{"compound": "threefold F beside Y in HfO2, 2 nm on 1.15 nm of SiO2 with a dipole of +0.2 V", "method": "PBEsol", "equivalent SiO₂ thickness [nm]": 1.60}